Calculated properties

At the PET-OMat-S (machine-learned potential) level, the potassium copper arsenide KCu$_4$As$_3$ (space group P4/mmm, tetragonal) shows a formation energy of -0.1 eV atom⁻¹.

According to rev-vdW-DF2, the zirconium tin selenide Zr$_4$SnSe$_{10}$ (space group C2/m, monoclinic) has a formation energy of -1.1 eV atom⁻¹.

According to rev-vdW-DF2, Na$_2$PtF$_6$ (sodium hexafluoroplatinate) (space group P$\bar{3}$m1, trigonal) has a formation energy of -2.1 eV atom⁻¹.

According to PET-OMat-S (machine-learned potential), LaNiRuSn$_2$ intermetallic (space group P4/nmm, tetragonal) has a formation energy of -0.5 eV atom⁻¹.

According to DFT-HSE06, Cu$_2$ZnSiTe$_3$S (space group Pc, monoclinic) has a formation energy of -0.4 eV atom⁻¹.

According to DFT-PBEsol, MoIr$_3$Pt$_4$ intermetallic (space group I4/mmm, tetragonal) has a formation energy of -0.1 eV atom⁻¹.

According to DFT-PBEsol, La$_2$PdCuSb$_2$O$_2$ (space group P$\bar{4}$m2, tetragonal) has a formation energy of -1.8 eV atom⁻¹.

At the rev-vdW-DF2 level, Ga$_2$Te$_3$ (gallium(III) telluride) (space group Fmm2, orthorhombic) shows a formation energy of -0.1 eV atom⁻¹. When Ga2Te3 (F-43m) is measured, the formation enthalpy is -199 kJ/mol (298 K, calorimetry).

At the DFT-r2SCAN level, the cobalt germanide Co$_7$Ge (space group Fm$\bar{3}$m, cubic) shows a formation energy of 0.0 eV atom⁻¹.

According to PET-OMAD-S (machine-learned potential), the silver thallium gallium selenide Ag$_3$TlGa$_2$Se$_6$ (space group I$\bar{4}$, tetragonal) has a formation energy of -0.3 eV atom⁻¹.

According to WC, TiMnSb (space group P4/nmm) (remark: doubtful: it includes the strain energy of another functional's geometry) has a formation energy of -0.3 eV atom⁻¹.

According to SCAN+rVV10, the zirconium titanium selenide Zr$_2$TiSe$_6$ (space group P$\bar{3}$1m, trigonal) has a formation energy of -1.4 eV atom⁻¹.

At the DFT-r2SCAN level, the cesium lithium lutetium iodide Cs$_2$LiLuI$_6$ (space group Fm$\bar{3}$m, cubic) shows a formation energy of -1.8 eV atom⁻¹.

According to rev-vdW-DF2, NbSnS$_2$Se$_2$ (space group P$\bar{3}$m1, trigonal) has a formation energy of -0.7 eV atom⁻¹.

At the SevenNet-0 (machine-learned potential) level, Ca2LaAg2Al7 (space group R-3m) shows a formation energy of -0.4 eV atom⁻¹.

According to PET-MAD-S 1.6 (machine-learned potential), PbZn$_4$S$_3$Se$_2$ (space group I$\bar{4}$m2, tetragonal) has a formation energy of -0.8 eV atom⁻¹.

According to rVV10, the niobium titanium molybdenum telluride NbTiMoTe$_6$ (space group P3m1, trigonal) has a formation energy of -0.4 eV atom⁻¹.

According to PET-MAD-S 1.6 (machine-learned potential), Hf$_3$N$_4$ (hafnium(IV) nitride) (space group C2/m, monoclinic) has a formation energy of -1.9 eV atom⁻¹.

At the MACE-MPA-0 (machine-learned potential) level, V$_{10}$Fe intermetallic (space group C2/m, monoclinic) shows a formation energy of -0.1 eV atom⁻¹.

According to rSCAN, the gold tantalum bromide AuTaBr$_6$ (space group R$\bar{3}$, rhombohedral) (remark: doubtful: it includes the strain energy of another functional's geometry) has a formation energy of -0.9 eV atom⁻¹.

At the r2SCAN+rVV10 level, Ge3Bi2Se6 (space group R3m) shows a formation energy of -0.3 eV atom⁻¹.

According to r2SCAN-L, ordered BiSeI$_{0.5}$Cl$_{0.5}$ (space group P3m1, trigonal) (remark: doubtful: it includes the strain energy of another functional's geometry) has a formation energy of -0.7 eV atom⁻¹.

At the DFT-PBEsol level, CoNiPd2 (space group P-6m2) shows a formation energy of 0.1 eV atom⁻¹.

At the PET-OMat-S (machine-learned potential) level, Ti$_2$Al$_3$Ru$_3$ intermetallic (space group R$\bar{3}$m, rhombohedral) shows a formation energy of -0.4 eV atom⁻¹.

According to PET-OMat-S (machine-learned potential), IrCo$_3$ intermetallic (space group Imm2, orthorhombic) has a formation energy of 0.0 eV atom⁻¹.

According to BLYP, the scandium indium sulfide ScInS$_3$ (space group P2/m, monoclinic) (remark: doubtful: it includes the strain energy of another functional's geometry) has a formation energy of -1.2 eV atom⁻¹.

According to DFT-PBEsol, PdCo$_6$ intermetallic (space group C2/m, monoclinic) has a formation energy of 0.1 eV atom⁻¹.

According to DFT-r2SCAN, Rb$_2$I$_3$BrF$_2$ (space group Amm2, orthorhombic) (Amm2 ordering, 0% unlike pairs) has a formation energy of -1.5 eV atom⁻¹.

At the DFT-PBEsol level, In$_4$GaN$_2$As$_3$ (space group Cm, monoclinic) shows a formation energy of 0.0 eV atom⁻¹.

At the RPA@r2SCAN level, the sodium silver aluminum hydride NaAg$_2$AlH$_6$ (space group Fm$\bar{3}$m, cubic) shows a formation energy of 0.4 eV atom⁻¹.

According to PET-OMat-S (machine-learned potential), Sc$_4$PtAg$_2$Ga intermetallic (space group R$\bar{3}$m, rhombohedral) has a formation energy of -0.6 eV atom⁻¹.

According to DFT-PBEsol, NbFe$_4$Co intermetallic (space group F$\bar{4}$3m, cubic) has a formation energy of -0.1 eV atom⁻¹.